First-principles data

FeBiY2O7 in Imma; r²SCAN+U; minimum iron–oxygen bond distance d_min 2.00 Å; minimum bismuth–oxygen bond distance d_min 2.07 Å; minimum yttrium–oxygen bond distance d_min 2.24 Å